Calculated properties

gas-phase reaction between MoOCl3 and SiF2 yielding the insertion product MoO(SiClF2)Cl2
functional: CCSD(T)//ωB97X-D3(BJ)
remark: the same calculation in ωB97M-V missed its lab check on activation energies; its basis overbinds saddles with such heavy atoms, so the barrier is probably too low
transition-state enthalpy at 298 K (relative to the separated reactants, doublet path, step 2 of 2): -112.8 kJ/mol

otherwise H-terminated GaN(0001), reaction NH3(g) + CH3* → NH2* + CH4(g) (exchange with a surface group; the molecule's H atom bonds to the surface group's C atom, and the rest of the molecule stays on the surface) at a surface Al atom next to Ga, H adatoms at 0.75 per surface atom, one of them on an adjacent Ga, 1.05 nm² cell
functional: r2SCAN+rVV10
zero-point correction to the activation barrier (from the adsorbed state): -0.15 eV
zero-point correction to the transition-state energy (relative to the separated reactants): -0.01 eV
zero-point correction to the adsorption energy before reaction: 0.15 eV
zero-point correction to the reaction energy (from the separated reactants to the separated products): 0.06 eV